Computed values

According to r2SCAN ΔSCF on r2SCAN+rVV10 geometries, a surface Rh atom (bonded to 9 Rh, and to C of the adsorbate; 0.1 Å above the adsorbate-free surface's top heavy atom; one of 6 alike) beside the adsorbed product of the step Co(C5H5)(CO)* → Co(C5H5)* + CO* (earlier: CoCp(CO)2 dissociates at its bond to CO) on clean Rh(111) (adsorbate coverage of 1.01 per nm²) (remark: its lab check passed, but had no case like this; may be in another magnetic state; the product may have lower forms) has a BE(Rh 3d5/2) relative to the Fermi edge with single-line experimental calibration of 306.91 eV, a ΔE_B(Rh 3d5/2) relative to the substrate line of -0.31 eV, an initial-state contribution to the Rh 3d5/2 core-level shift relative to the substrate peak of -0.44 eV and a final-state component of the Rh 3d5/2 CLS (referenced to the substrate line) of 0.13 eV.